Simulation summary

HISS gives an O vacancy with added 2 F near the interface of HfO2 on GaN(0001) (0.8 Å into the amorphous HfO2 from interface 1, the Ga face, (0001), of GaN against HfO2) (remark: one site in one model; includes a wider rearrangement of the stack; a lower structure may be missing; not checked against measurements) an energy gained on binding 2 isolated fluorine atoms, Fermi level at the VBM of GaN of 6.10 eV and an energy released on binding 2 free F atoms, EF at mid-gap of GaN of 10.15 eV.
HSE06+D3(BJ) predicts that a missing oxygen atom with 2 added fluorine atoms near the monolayer-WSe2/amorphous-Al2O3 interface (in the amorphous Al2O3, 1.7 Å away from interface 1) (remark: one site in one model; not checked against measurements) has an EB (positive = exothermic binding) from 2 atomic F, same charge 0 on both sides of the reaction of 11.32 eV, a binding energy (positive if bound) relative to 2 free F atoms (Fermi level at mid-gap of monolayer WSe2) of 11.32 eV and a binding energy (positive if bound) relative to 2 free F atoms (Fermi level at the CBM of monolayer WSe2) of 11.32 eV.
r2SCAN meta-GGA predicts that V_O–2F complex near the interface of a-ZrO2 on a-Al2O3 (in the amorphous Al2O3, 0.1 Å away from interface 1) (remark: one site in one model; the defect moves or rebonds away from this site; a lower structure may be missing; a nearby site is lower; a lower state of another sort isn't counted; includes a wider rearrangement of the stack; its depth differs with its charge; not checked against measurements) has an EB (positive = exothermic binding) from 2 atomic F, same charge +2 on both sides of the reaction of 4.63 eV.
r2SCAN meta-GGA predicts that V_O–2F complex near the interface of m-HfO2(001) on a-SiO2 (in the amorphous SiO2, 0.6 Å away from interface 1) (remark: one site in one model; not checked against measurements) has an EB (positive = exothermic binding) from 2 atomic F, same charge +2 on both sides of the reaction of 5.29 eV, an EB (positive = exothermic binding) from 2 atomic F, same charge +1 on both sides of the reaction of 9.15 eV, an EB (positive = exothermic binding) from 2 atomic F, same charge 0 on both sides of the reaction of 11.53 eV, an EB (positive = exothermic binding) from 2 atomic F, same charge -1 on both sides of the reaction of 11.46 eV, an EB (positive = exothermic binding) from 2 atomic F, same charge -2 on both sides of the reaction of 12.28 eV and a binding energy (positive if bound) relative to 2 free F atoms (Fermi level at the VBM of monoclinic HfO2) of 5.29 eV.